rev-vdW-DF2 run on dissociation of adsorbed MoO2Cl into MoO2* and Cl* on Si-terminated Mo3Si(110) (remark: this method puts whole depositions too far uphill) finished: ΔE_rxn (species adsorbed separately) = -0.09 eV